r2SCAN, at 300 K with vibrations gives Sc$_2$BiGdO$_6$ (#31) a vibrationally corrected r²SCAN volume at 300 K of 12.94 Å^3/atom.

r2SCAN meta-GGA predicts that Ti3Mo (Immm) has a net magnetic moment μ of 0.0 μ_B/atom.

r2SCAN meta-GGA predicts that CaLuAlO4 (I4mm) has a net magnetic moment μ of 0.0 μ_B/atom.

r2SCAN+rVV10 gives Ti$_3$Zr$_2$BSb$_3$ (#193) a volume of 18 Å^3/atom.

r2SCAN+rVV10 gives LuK$_3$I$_6$ (#5) a theoretical density of 3.90 g/cm^3 and an E$_{coh}$ of 3.19 eV/atom.

r2SCAN+U predicts that CoLiPO$_4$ (#9) has a theoretical density of 3.18 g/cm^3.

DFT (PBE) gives InTl$_2$Cs$_3$ (#139) an enthalpy of formation of -0.1 eV/atom.

DFT (PBE) predicts that Na$_2$B$_3$F$_{11}$ (#5) has a net magnetic moment μ of 0.0 μ_B/atom.

r2SCAN+rVV10 predicts that NbAg$_2$KSe$_4$ (#40) has a theoretical density of 4.75 g/cm^3, an energy above the lowest-energy combination of other phases of 21 meV per atom and an E$_{coh}$ of 3.84 eV/atom.

r2SCAN meta-GGA predicts that GaMnSr$_2$O$_5$ (#1) has an enthalpy of formation of -2.6 eV/atom.

r2SCAN meta-GGA predicts that Pt$_4$Rh$_4$Sb (#139) has a bulk elastic modulus of 253 GPa.

r2SCAN+rVV10 predicts that Ga$_4$Ba$_5$Se$_{10}$ (#42) has a computed band gap E$_g$ of 2.3 eV.

r2SCAN+rVV10 predicts that Lu(IO3)(SO4) (P-1) has a computed band gap E$_g$ of 4.4 eV.

r2SCAN fit to orders, Monte Carlo predicts that AgCr2Te3I (Ima2) has a Curie temperature from exchange parameters fitted to energies of magnetic configurations of 247 K.

r2SCAN+rVV10 predicts that Rb2Be2O3 (R-3c) has an enthalpy of formation of -2.3 eV/atom.

r2SCAN+rVV10 predicts that BiEuBa$_2$O$_6$ (#148) (remark: the magnetic order is undecided) has a net magnetic moment μ of 0.6 μ_B/atom.

r2SCAN+U gives CoY$_2$BaO$_5$ (#71) a maximum local magnetic moment of 2.45 μB, a saturation magnetisation μ_0M_s of 0.00 T and an energy of the lowest non-ferromagnetic order relative to the ferromagnetic state of -58 meV per magnetic atom.

r2SCAN meta-GGA gives monoclinic GeAs (C2/m) (gap: HSE06, wavelength: 589, thickness: 500) a computed E$_P$ at the smallest direct gap of 1.63 eV.

DFT (PBE) predicts that PdCs$_2$O$_2$ (#71) has a computed smallest valence-to-conduction band separation at the same k-point of 0.93 eV.

r2SCAN meta-GGA predicts that Ni$_3$V$_2$Ta$_4$Si$_3$ (#38) has an enthalpy of formation of -0.5 eV/atom.

r2SCAN+rVV10 gives AuAgSe$_2$ (#12) a net magnetic moment μ of 0.0 μ_B/atom.

HSE06 hybrid DFT gives Nb$_2$Hf$_4$O$_{13}$ (#46) an enthalpy of formation of -3.2 eV/atom.

HSE06 hybrid DFT gives PdFeOCl$_3$ (#11) a computed band gap E$_g$ of 2.2 eV.

HSE06+D3 predicts that Mg2TeSe (Cmmm) has a computed smallest valence-to-conduction band separation at the same k-point of 3.46 eV and a theoretical density of 3.58 g/cm^3.